First-principles data

At the r²SCAN, Reuss's bound at 300 K level, orthorhombic Ba2SiO4 in Pnma shows a r2SCAN-calculated K_Reuss at 300 K of 73.3 GPa.

According to r²SCAN, Reuss's bound at 300 K, La3V2N6 in I4/mmm has a r2SCAN-calculated K_Reuss at 300 K of 155.0 GPa.

At the r²SCAN, Reuss's bound at 300 K level, orthorhombic Ga4Mg4Sm3 in No. 71 shows a r2SCAN-calculated K_Reuss at 300 K of 57.6 GPa.

At the r²SCAN, Reuss's bound at 300 K level, cubic MnU in No. 227 shows a r2SCAN-calculated K_Reuss at 300 K of 87.1 GPa.

At the r²SCAN, Reuss's bound at 300 K level, orthorhombic CaO3 in No. 41 shows a r2SCAN-calculated K_Reuss at 300 K of 74.4 GPa.

According to r²SCAN, Reuss's bound at 300 K, monoclinic La2NaO6Ta in No. 14 has a r2SCAN-calculated K_Reuss at 300 K of 100.3 GPa.

According to r²SCAN+rVV10, Reuss's bound at 300 K, Cu2CdSnTe2S2 in C2 has a r2SCAN-calculated K_Reuss at 300 K of 59.6 GPa.

According to r²SCAN, Reuss's bound at 300 K, Ta4MoC4 in P3m1 has a r2SCAN-calculated K_Reuss at 300 K of 298.5 GPa.